Simulation summary

## PbLu2F2 (space group R-3m)
r2SCAN+rVV10 results
DOS within ~0.2 eV of EF: 0.416 states/eV per atom